Compound, Symmetry, Method, Result
monoclinic NdCrO4Cl, C2/m, r2SCAN, VB1–VB2 splitting 0.29 eV
monoclinic Sn4AsSe6, Cc, r²SCAN+rVV10, calculated energy gap 0.00 eV